Computed values

| formula | space group | functional | ΔHf [eV/atom] |
|---|---|---|---|
| PbGe4 | R-3m | PET-OMAD-S (machine-learned potential) | 0.09 |
| PdAg2Sn4 | R-3m | PET-OMat-S (machine-learned potential) | -0.10 |